Simulation summary

an isolated pair of neutral Mo and Ta atoms, lowest electronic state found, head-on collision, by centre-of-mass energy | scalar-relativistic PBE0 (remark: not checked against measurements; lacks spin-orbit coupling, which matters here) | distance of closest approach (at 1 eV): 1.687 Å | distance of closest approach (at 3 eV): 1.630 Å | distance of closest approach (at 10 eV): 1.513 Å | distance of closest approach (at 30 eV): 1.357 Å | distance of closest approach (at 100 eV): 1.143 Å
two-atom system of uncharged Mo and Cs in free space, lowest state found, impact parameter b = 0, vs. Ecm | scalar-relativistic r2SCAN (remark: not checked against measurements) | distance of closest approach (at 1 eV): 2.437 Å | distance of closest approach (at 3 eV): 2.158 Å | distance of closest approach (at 10 eV): 1.841 Å | distance of closest approach (at 30 eV): 1.561 Å | distance of closest approach (at 100 eV): 1.256 Å | distance of closest approach (at 300 eV): 0.980 Å
an isolated pair of neutral C and Kr atoms, lowest electronic state found, head-on collision, by centre-of-mass energy | scalar-relativistic MP2 (remark: not checked against measurements) | distance of closest approach (at 1000 eV): 0.3862 Å | distance of closest approach (at 3000 eV): 0.2378 Å
two-atom system of uncharged B and Ca in free space, lowest state found, impact parameter b = 0, vs. Ecm | scalar-relativistic ωB97M-V (remark: not checked against measurements) | distance of closest approach (at 1 eV): 1.823 Å | distance of closest approach (at 3 eV): 1.610 Å | distance of closest approach (at 10 eV): 1.241 Å | distance of closest approach (at 30 eV): 0.972 Å | distance of closest approach (at 100 eV): 0.725 Å | distance of closest approach (at 300 eV): 0.4941 Å
an isolated pair of neutral Ir and Au atoms, lowest electronic state found, head-on collision, by centre-of-mass energy | scalar-relativistic ωB97M-V (remark: not checked against measurements) | distance of closest approach (at 300 eV): 1.021 Å | distance of closest approach (at 1000 eV): 0.783 Å | distance of closest approach (at 3000 eV): 0.592 Å
two-atom system of uncharged Ga and Bi in free space, lowest state found, impact parameter b = 0, vs. Ecm | scalar-relativistic CCSD(T) (remark: not checked against measurements) | distance of closest approach (at 300 eV): 0.932 Å
an isolated pair of neutral F and Bi atoms, lowest electronic state found, head-on collision, by centre-of-mass energy | scalar-relativistic Hartree-Fock (remark: not checked against measurements; lacks spin-orbit coupling, which matters here) | distance of closest approach (at 1 eV): 1.636 Å | distance of closest approach (at 3 eV): 1.560 Å | distance of closest approach (at 10 eV): 1.415 Å | distance of closest approach (at 30 eV): 1.232 Å | distance of closest approach (at 100 eV): 0.994 Å
an isolated pair of neutral K and Ru atoms, lowest electronic state found, head-on collision, by centre-of-mass energy | scalar-relativistic Hartree-Fock (remark: not checked against measurements) | distance of closest approach (at 1 eV): 2.477 Å | distance of closest approach (at 3 eV): 2.074 Å | distance of closest approach (at 10 eV): 1.657 Å | distance of closest approach (at 30 eV): 1.351 Å | distance of closest approach (at 100 eV): 1.042 Å | distance of closest approach (at 300 eV): 0.808 Å
two-atom system of uncharged P and Cd in free space, lowest state found, impact parameter b = 0, vs. Ecm | scalar-relativistic ωB97M-V (remark: not checked against measurements) | distance of closest approach (at 1000 eV): 0.551 Å | distance of closest approach (at 3000 eV): 0.3748 Å
two-atom system of uncharged Na and Zr in free space, lowest state found, impact parameter b = 0, vs. Ecm | scalar-relativistic r2SCAN (remark: not checked against measurements; r2SCAN's free Zr atom has a configuration that isn't the lowest in CCSD(T)) | distance of closest approach (at 1 eV): 2.164 Å | distance of closest approach (at 3 eV): 1.886 Å | distance of closest approach (at 10 eV): 1.558 Å | distance of closest approach (at 30 eV): 1.274 Å | distance of closest approach (at 100 eV): 0.949 Å
two-atom system of uncharged Na and Cl in free space, lowest state found, impact parameter b = 0, vs. Ecm | scalar-relativistic PBE0 (remark: not checked against measurements) | distance of closest approach (at 1000 eV): 0.3827 Å | distance of closest approach (at 3000 eV): 0.2336 Å
an isolated pair of neutral Na and Os atoms, lowest electronic state found, head-on collision, by centre-of-mass energy | scalar-relativistic ωB97M-V (remark: not checked against measurements; lacks spin-orbit coupling, which matters here) | distance of closest approach (at 1 eV): 1.982 Å | distance of closest approach (at 3 eV): 1.810 Å | distance of closest approach (at 10 eV): 1.534 Å | distance of closest approach (at 30 eV): 1.268 Å | distance of closest approach (at 100 eV): 0.994 Å
two-atom system of uncharged Tc and Tl in free space, lowest state found, impact parameter b = 0, vs. Ecm | scalar-relativistic CCSD(T) (remark: not checked against measurements; lacks spin-orbit coupling, which matters here) | distance of closest approach (at 1 eV): 2.169 Å | distance of closest approach (at 3 eV): 2.028 Å | distance of closest approach (at 10 eV): 1.808 Å | distance of closest approach (at 30 eV): 1.550 Å | distance of closest approach (at 100 eV): 1.249 Å
an isolated pair of neutral Rb and Sb atoms, lowest electronic state found, head-on collision, by centre-of-mass energy | scalar-relativistic PBE0 (remark: not checked against measurements) | distance of closest approach (at 1000 eV): 0.691 Å | distance of closest approach (at 3000 eV): 0.4848 Å
two-atom system of uncharged Sc and Re in free space, lowest state found, impact parameter b = 0, vs. Ecm | scalar-relativistic PBE0 (remark: not checked against measurements; lacks spin-orbit coupling, which matters here) | distance of closest approach (at 1 eV): 1.707 Å | distance of closest approach (at 3 eV): 1.618 Å | distance of closest approach (at 10 eV): 1.466 Å | distance of closest approach (at 30 eV): 1.284 Å | distance of closest approach (at 100 eV): 1.053 Å
two-atom system of uncharged C and Al in free space, lowest state found, impact parameter b = 0, vs. Ecm | scalar-relativistic ωB97M-V (remark: not checked against measurements) | distance of closest approach (at 1 eV): 1.423 Å | distance of closest approach (at 3 eV): 1.346 Å | distance of closest approach (at 10 eV): 1.180 Å | distance of closest approach (at 30 eV): 0.939 Å | distance of closest approach (at 100 eV): 0.657 Å | distance of closest approach (at 300 eV): 0.4579 Å
an isolated pair of neutral Cr and As atoms, lowest electronic state found, head-on collision, by centre-of-mass energy | scalar-relativistic PBE0 (remark: not checked against measurements) | distance of closest approach (at 1 eV): 1.790 Å | distance of closest approach (at 3 eV): 1.688 Å | distance of closest approach (at 10 eV): 1.503 Å | distance of closest approach (at 30 eV): 1.277 Å | distance of closest approach (at 100 eV): 1.013 Å | distance of closest approach (at 300 eV): 0.776 Å
an isolated pair of neutral Zn and Lu atoms, lowest electronic state found, head-on collision, by centre-of-mass energy | scalar-relativistic CCSD(T) (remark: not checked against measurements) | distance of closest approach (at 1 eV): 2.257 Å | distance of closest approach (at 10 eV): 1.675 Å | distance of closest approach (at 30 eV): 1.377 Å | distance of closest approach (at 100 eV): 1.095 Å
an isolated pair of neutral Se and Br atoms, lowest electronic state found, head-on collision, by centre-of-mass energy | scalar-relativistic CCSD(T) (remark: not checked against measurements) | distance of closest approach (at 1 eV): 1.820 Å | distance of closest approach (at 3 eV): 1.737 Å | distance of closest approach (at 10 eV): 1.576 Å | distance of closest approach (at 30 eV): 1.365 Å | distance of closest approach (at 100 eV): 1.088 Å | distance of closest approach (at 300 eV): 0.834 Å
two-atom system of uncharged He and Pt in free space, lowest state found, impact parameter b = 0, vs. Ecm | scalar-relativistic LDA (remark: not checked against measurements) | distance of closest approach (at 300 eV): 0.4746 Å | distance of closest approach (at 1000 eV): 0.3027 Å | distance of closest approach (at 3000 eV): 0.1854 Å
two-atom system of uncharged H and Pb in free space, lowest state found, impact parameter b = 0, vs. Ecm | scalar-relativistic MP2 (remark: not checked against measurements; lacks spin-orbit coupling, which matters here) | distance of closest approach (at 1 eV): 1.285 Å | distance of closest approach (at 3 eV): 1.195 Å | distance of closest approach (at 10 eV): 1.019 Å | distance of closest approach (at 30 eV): 0.803 Å | distance of closest approach (at 100 eV): 0.567 Å
two-atom system of uncharged Cd and Ta in free space, lowest state found, impact parameter b = 0, vs. Ecm | scalar-relativistic r2SCAN (remark: not checked against measurements; lacks spin-orbit coupling, which matters here) | distance of closest approach (at 1 eV): 2.252 Å | distance of closest approach (at 3 eV): 2.057 Å | distance of closest approach (at 10 eV): 1.781 Å | distance of closest approach (at 30 eV): 1.506 Å | distance of closest approach (at 100 eV): 1.214 Å
two-atom system of uncharged Sn and Sb in free space, lowest state found, impact parameter b = 0, vs. Ecm | scalar-relativistic ωB97M-V (remark: not checked against measurements) | distance of closest approach (at 1 eV): 2.047 Å | distance of closest approach (at 3 eV): 1.948 Å | distance of closest approach (at 10 eV): 1.761 Å | distance of closest approach (at 30 eV): 1.526 Å | distance of closest approach (at 100 eV): 1.243 Å | distance of closest approach (at 300 eV): 0.997 Å
an isolated pair of neutral Be and Os atoms, lowest electronic state found, head-on collision, by centre-of-mass energy | scalar-relativistic LDA (remark: not checked against measurements) | distance of closest approach (at 300 eV): 0.579 Å | distance of closest approach (at 1000 eV): 0.3887 Å | distance of closest approach (at 3000 eV): 0.2491 Å